Simulation summary

Task: estimate the DFT-PBEsol result for Sn3GeSi2N8 (space group Pm).
Answer: electron effective mass 0.24 m_0

Q: What does DFT-PBE give for NaLiMgMn3O8 (space group R3m)?
A: The electron effective mass is 1.45 m_0.

Task: estimate the DFT (LDA) result for Cd2Zn3S3Se2 (space group R3m).
Answer: electron effective mass 0.10 m_0

Q: What does DFT-PBE give for In5AlP6 (space group Pm)?
A: The electron effective mass is 0.07 m_0.

Task: estimate the r²SCAN+D3(BJ) result for WSSe (space group P3m1) (remark: doubtful).
Answer: electron effective mass 0.68 m_0

Q: What does DFT-PBE give for MgGeSn2O6 (space group R3)?
A: The electron effective mass is 0.81 m_0.

Q: What does rVV10 give for MgPbO2 (space group P4mm)?
A: The electron effective mass is 0.36 m_0.

Q: What does DFT-PBE give for In2GaAl3P5N (space group P31m)?
A: The electron effective mass is 0.18 m_0.

Task: estimate the r²SCAN+D3(BJ) result for a 2D sheet of BiSb5Te9 (space group Cm) (1-layer).
Answer: electron effective mass 0.11 m_0

Task: estimate the DFT-PBE result for Mg4Cd2P2ICl5 (space group I4/mmm).
Answer: electron effective mass 0.19 m_0

Q: What does GLLB-SC give for a 2D sheet of InGaSe2 (space group Cm) (3L)?
A: The electron effective mass is 0.16 m_0.

Task: estimate the PBEsol+U result for thallium(I) metavanadate (TlVO3) (space group R-3) (remark: doubtful).
Answer: electron effective mass 3.86 m_0

Task: estimate the DFT-PBEsol result for Cs3Rb3Cl3I2Br (space group Cmm2).
Answer: electron effective mass 0.31 m_0

Q: What does PBE+D3(BJ) give for In6Ga6P9SbAs2 (space group Pm)?
A: The electron effective mass is 0.06 m_0.

Q: What does r²SCAN+D3(BJ)-ATM give for TaNb5O15 (space group P1) (remark: doubtful)?
A: The electron effective mass is 2.11 m_0.

Task: estimate the PBE+D3(BJ) result for 1T-hafnium(IV) sulfide (space group P-3m1).
Answer: electron effective mass 0.55 m_0

Task: estimate the DFT-PBEsol result for SnZr3O4F6 (space group Fm-3m).
Answer: electron effective mass 0.96 m_0

Task: estimate the DFT-PBEsol result for Sc6Ga2AlInN10 (space group Amm2) (remark: doubtful: the gap is so narrow that the bands may be inverted).
Answer: electron effective mass 0.24 m_0

Q: What does PBE+D3(BJ) give for Cd6SeSTe4 (space group P3)?
A: The electron effective mass is 0.06 m_0.

Q: What does rVV10 give for Mg2SnSiN4 (space group Pc)?
A: The electron effective mass is 0.26 m_0.

Q: What does DFT-PBE give for HfSnSi2O8 (space group Imm2)?
A: The electron effective mass is 0.32 m_0.

Task: estimate the DFT-PBE result for Pb2TiSnO6 (space group Amm2).
Answer: electron effective mass 0.44 m_0

Q: What does SCAN give for YAl3P4 (space group Cm)?
A: The electron effective mass is 0.61 m_0.

Q: What does DFT-PBE give for WMoO6 (space group Pmn2_1)?
A: The electron effective mass is 0.76 m_0.

Task: estimate the DFT-r2SCAN result for Tl3NS3 (space group R3m).
Answer: electron effective mass 0.62 m_0

Q: What does LDA+SOC give for MgSnPbBr6 (space group P312)?
A: The electron effective mass is 0.33 m_0.

Q: What does DFT (LDA) give for Mg3Zn2Cd3S8 (space group Pm)?
A: The electron effective mass is 0.18 m_0.

Q: What does DFT-r2SCAN give for YSc3HfZrO10 (space group Cm)?
A: The electron effective mass is 2.84 m_0.

Q: What does DFT (LDA) give for Cs2Au2Br3Cl3 (space group Fmm2)?
A: The electron effective mass is 0.30 m_0.

Q: What does DFT-r2SCAN give for Sn2SiGeO8 (space group Immm)?
A: The electron effective mass is 0.26 m_0.

Task: estimate the rev-vdW-DF2 result for Ge4SSe3 (space group Pmc2_1).
Answer: electron effective mass 0.24 m_0

Task: estimate the r²SCAN+D4 result for In2SeS (space group P-3m1).
Answer: electron effective mass 0.13 m_0